{"formula": "AlH(N(CH3)3) adsorbed on Al/Rh-terminated RhAl(110)", "xc": "rev-vdW-DF2", "shortest interfacial Al–Rh bond, adsorbate Al to surface Rh [angstrom]": 2.31, "nearest-neighbour distance from adsorbate Al to surface Al [angstrom]": 2.80, "shortest interfacial H–Rh bond, adsorbate H to surface Rh [angstrom]": 1.68, "Al-N bond length of the adsorbed species [angstrom]": 2.02, "C-N bond length of the adsorbed species [angstrom]": 1.49, "Al-H bond length of the adsorbed species [angstrom]": 1.95}
{"formula": "amorphous InGaZnO4 cooled from the melt at 3 K/ps", "case": "Zn atom (bonded to 4 O; to 5 O without the defect; 2.53 Å from the defect) at an O vacancy holding two H (charge +2; as one H on metal and a hydroxyl; the missing O was bonded to 1 In, 1 Ga and 1 Zn; nearest metals In at 2.0 Å, Ga at 2.0 Å, Zn at 2.5 Å, Zn at 2.9 Å and Ga at 2.9 Å)", "xc": "DFT (r2SCAN)", "remark": "such values missed their lab check; a learned potential made the glass", "QCC C_Q for Zn-67 [MHz]": 16.9, "EFG asymmetry parameter η": 0.52}
{"formula": "gaseous Bi(NH2)3", "case": "name: triamidobismuth", "xc": "CCSD(T)//ωB97X-D3(BJ)", "remark": "not checked against measurements; the ion is at best metastable; a dipole-bound anion wouldn't show in this basis", "AEA [eV]": 0.00}
{"formula": "gas-phase dissociation W(NtBu)(NMe2)⁺ → W(NMe2) + NtBu⁺ (rearranged)", "xc": "ωB97M-V//ωB97X-D3(BJ)", "remark": "not checked against measurements; a ground state's spin is unsure; spin-contaminated", "fragmentation energy at 0 K [eV]": 4.98}
{"formula": "wurtzite Al0.67Sc0.33N with La on 16.7% of the cation sites", "case": "(0001) film at -3% biaxial strain, one quasi-random Al24Sc16La8N48 cell, single domain", "xc": "r2SCAN+rVV10", "remark": "not checked against measurements", "e33 [C/m2]": 1.64, "e31 [C/m2]": -0.77, "e15 [C/m2]": -0.91, "piezoelectric stress constant e31,f of a clamped thin film [C/m2]": -1.59}
{"formula": "polar orthorhombic (Pca21) Hf0.5Zr0.5O2 with Ti on 9.38% of the cation sites", "case": "stress-free, one quasi-random Zr15Hf14Ti3O64 cell, single domain, axis 1 the long one and 3 along the polarization as counted from fluorite", "xc": "DFT (r2SCAN)", "remark": "not checked against measurements", "C44 [GPa]": 84, "C55 [GPa]": 68, "C66 [GPa]": 114}
{"formula": "α-quartz SiO2", "sg": "P3221", "case": "Gd on Si's site", "xc": "r2SCAN with HSE06 band edges", "remark": "an unsure finite-size correction; the carriers may be the host's own; a charge may not be stable; the host's gap may be too narrow; the carriers probably lie mostly on the host's atoms; this method missed its lab check; 4f levels left out", "charge-state transition level (+/2+) referenced to the VBM [eV]": 0.36, "charge-state transition level (+/2+) under the CBM [eV]": 7.43}
{"formula": "the gas-phase reaction TaCl5(PMe3) → TaCl5 + PMe3", "xc": "a collision-limit estimate on r2SCAN-D4//PBE0-D3(BJ)", "remark": "not checked against measurements", "log10(k∞,max/s⁻¹) at 200 °C": 3.9, "log10(k∞,max/s⁻¹) at 300 °C": 6.4, "log10(k∞,max/s⁻¹) at 400 °C": 8.1}
{"formula": "wurtzite zinc(II) oxide", "sg": "P63mc, No. 186", "case": "Au replacing Zn (Au_Zn), charge 0, spin 1/2, about Cs symmetry, nucleus: Zn with 4 O at 1.95 to 2.02 Å, 2.97 Å from the atom with the most spin, mean of 2 alike", "xc": "r2SCAN on HSE06 geometries", "remark": "the isotropic part lacks core polarization", "isotropic hyperfine coupling constant of ⁶⁷Zn [MHz]": -7.47, "Zn-67 anisotropic HFCC A_dip (A∥ = A_iso + 2A_dip) [MHz]": -0.73}
{"formula": "product complex of the gas-phase ligand exchange Pt(CH3)2(cod) + BH3 → PtH(CH3)(cod) + BH2CH3", "case": "singlet; cod: 1,5-cyclooctadiene", "xc": "ωB97X-D3(BJ)", "length of the Pt–C bond that is cleaved in the reaction [angstrom]": 3.44, "Mayer bond order (MBO) of the Pt–C bond cleaved during the reaction": 0.00, "length of the B–H bond that is cleaved in the reaction [angstrom]": 1.32, "Mayer bond order (MBO) of the B–H bond cleaved during the reaction": 0.60, "platinum–hydrogen distance for the bond that the reaction forms [angstrom]": 1.84, "bond order (Mayer) of the Pt–H bond formed on going from reactants to products": 0.35}
{"formula": "Mo(100) slab with a single Si-for-Mo substitution at 1.4 Å depth", "xc": "rev-vdW-DF2", "remark": "this method missed its lab check on pure metals", "substitution energy of Si for Mo relative to bulk Si and bulk Mo [eV]": -0.19, "ΔE_seg (this site minus the equivalent site at 4.6 Å depth) [eV]": -0.12}
{"formula": "Co-doped polar orthorhombic HfO2 (Pca2₁) with Co on 6.25% of cation sites and charge-compensating vacancies on 3.12% of O sites", "case": "zero stress, single Hf30Co2O62 SQS, single domain, axis 1 ∥ long axis, axis 3 ∥ P (fluorite reference)", "xc": "DFT (r2SCAN)", "remark": "not checked against measurements", "C44 [GPa]": 83, "C55 [GPa]": 75, "C66 [GPa]": 113}